First-principles data

DFT (r2SCAN) run on NiSi (nickel monosilicide) (Pnma), free-standing (010) slab, 0.67 nm thick,, 4 atomic layers, with 3.5 Cl atoms/nm² adsorbed in an ordered layer on the top face finished: Cl height above the topmost atom of the film = 1.96 angstrom, shortest Cl–Si adsorbate–substrate distance = 2.10 angstrom